Bi3Te2Se2 [C2/m, No. 12], (110)-oriented surface, slab thickness = 12.5 Å; PBEsol; surface formation energy: 0.34 J/m^2
Hg2SiTe4 [I-42m], (101) surface, 11.1 Å film; r²SCAN; surface formation energy: 0.15 J/m^2